First-principles data

K2ZnS2 in Ibam by derived from HSE06, and from the study of self-trapping (r2SCAN, with the carrier's self-interaction removed), with any spin-orbit correction → calculated Eg (incl. any SOC shift) − STH level depth 2.69 eV
V2TeO7 in #19 by derived from HSE06, and from the study of self-trapping (r2SCAN, with the carrier's self-interaction removed), with any spin-orbit correction → calculated Eg (incl. any SOC shift) − STH level depth 1.75 eV
TlGa5(OH)6F12 in #2 by derived from HSE06, and from the study of self-trapping (r2SCAN, with the carrier's self-interaction removed), with any spin-orbit correction → calculated Eg (incl. any SOC shift) − STH level depth 1.38 eV
V2O4(SeO3) in #19 by derived from HSE06, and from the study of self-trapping (r2SCAN, with the carrier's self-interaction removed), with any spin-orbit correction → calculated Eg (incl. any SOC shift) − STH level depth 1.56 eV